ThMg (P4/nmm) by r²SCAN, for the best-conducting or the mean polarisation -> energy of the lowest plasmon for the best-conducting or the mean polarisation 12.15 eV
Ba4Sn2Bi5 (#139) by r²SCAN, for the best-conducting or the mean polarisation (remark: above a zero of ε1 at 3.32 eV that is too damped to count) -> energy of the lowest plasmon for the best-conducting or the mean polarisation 9.66 eV
HfAg3 (#123) by r²SCAN+D4, for the best-conducting or the mean polarisation (remark: above a zero of ε1 at 3.30 eV that is too damped to count) -> energy of the lowest plasmon for the best-conducting or the mean polarisation 11.01 eV
FeCoB (#69) by r²SCAN, for the best-conducting or the mean polarisation (remark: above a zero of ε1 at 2.13 eV that is too damped to count) -> energy of the lowest plasmon for the best-conducting or the mean polarisation 23.77 eV
MnFeP2 (#26) by r²SCAN, for the best-conducting or the mean polarisation (remark: above a zero of ε1 at 0.77 eV that is too damped to count) -> energy of the lowest plasmon for the best-conducting or the mean polarisation 22.42 eV
RuNbO4 (#65) by r²SCAN, for the best-conducting or the mean polarisation (remark: above a zero of ε1 at 1.27 eV that is too damped to count) -> energy of the lowest plasmon for the best-conducting or the mean polarisation 8.59 eV
Nb3Mo2Ru (#65) by r²SCAN, for the best-conducting or the mean polarisation (remark: above a zero of ε1 at 1.02 eV that is too damped to count) -> energy of the lowest plasmon for the best-conducting or the mean polarisation 10.82 eV
V6Cr5Al (#71) by r²SCAN, for the best-conducting or the mean polarisation (remark: above a zero of ε1 at 1.20 eV that is too damped to count) -> energy of the lowest plasmon for the best-conducting or the mean polarisation 17.20 eV